DFT (PBEsol) predicts that a (111) slab of Al₂NiRh in Fm3̄m (treated as non-magnetic) has a work function Φ of 4.50 eV.

DFT (PBEsol) predicts that a (101̄0) slab of Mo₂NZn in P6₃/mmc has a work function Φ of 4.47 eV.